First-principles data

bare W(110) surface
functional: r²SCAN on r²SCAN+rVV10 geometries
work function φ: 4.9 eV

S–Br pair (neutral atoms, isolated), vs. Ecm, classical scattering on the repulsive part of V(r), lowest state found
functional: scalar-relativistic PBE0
remark: not checked against measurements
σm at 100 eV: 3.81 Å²
σm at 300 eV: 2.22 Å²
σm at 1000 eV: 1.08 Å²
σm at 3000 eV: 0.512 Å²

gas-phase oxidative addition of H2 to Pt(CH3)2(CO) to form PtH2(CH3)2(CO)
functional: ωB97X-D3(BJ)
Hirshfeld charge of Pt in the first reactant: 0.26 e
d(H–H) of the reacting bond in the second reactant: 0.76 Å
Mayer bond order of the reacting H–H bond in the second reactant: 1.00

the reaction MoF6* + H* → MoF5* + HF* on Si-terminated Mo3Si(110)
functional: r²SCAN+rVV10//rev-vdW-DF2
remark: the same calculation in rev-vdW-DF2 missed its lab check
activation barrier with respect to the separately adsorbed reactants: 1.77 eV